First-principles data

| Compound | System | Method | Remark | Mean Zn 2p core-level binding-energy shift over 9 Zn sites (relative to the Zn mean in the defect-free film) [eV] | Zn 2p BE shift vs. the defect-free film's Zn mean (lowest of 9 Zn sites) [eV] | Zn 2p binding energy minus its mean over Zn atoms in the defect-free film, highest of 9 sites where the atom in question is Zn [eV] |
|---|---|---|---|---|---|---|
| amorphous InGaZnO₄ quenched at 270 K/ps | metal with a share of the trapped electrons at an O vacancy holding one H (charge -1; with two electrons trapped on metals) | LAK ΔSCF on r²SCAN geometries | not checked against measurements; a learned potential made the glass; without the cell's charged background, about 0.2 eV higher per unit of positive charge; most sites may ionize in a larger cell; most sites include a lasting rearrangement of the glass; most sites are probably less stable than at charge +1 | 0.02 | -0.38 | 0.51 |